Simulation summary

* SrCo2As2 (I4/mmm), (101) face, 7.4-Å-thick slab: PBEsol density of states within about 0.2 eV of the Fermi level 0.569 states/eV per atom, largest spin moment on one atom 0.000 μB